Computed values

| compound | symmetry | case | theory | mean NN distance [Å] | slab thickness between the outermost nuclei [Å] | shortest interatomic contact [Å] |
|---|---|---|---|---|---|---|
| YZnGa3 | I4mm | (100) surface, 6.2 Å film | r²SCAN | 2.672 | 4.780 | 2.486 |
| CaPt2GaSi | P4/nmm, tetragonal | (100)-oriented surface, film 6.2 angstroms in thickness | r²SCAN | 2.552 | 4.488 | 2.346 |
| Pb2SnSeTe2 | P3m1, trigonal | (11-20)-oriented surface, film 6.7 angstroms in thickness | HSE | 2.844 | 4.591 | 2.524 |
| Ca3In3Sn2 | Cmcm, orthorhombic | (010)-oriented surface, film 11.6 angstroms in thickness | r²SCAN | 3.067 | 9.351 | 2.931 |